When orthorhombic LiAu3Ga4S8 (Pmc21, No. 26) is calculated with r²SCANh, the volume per atom is 22.0 A^3/atom.
We ran r²SCAN+rVV10 on orthorhombic TlNbSe3 (P212121, No. 19) and found that its shear modulus is 18 GPa and its modulus of elasticity in tension is 46.1 GPa.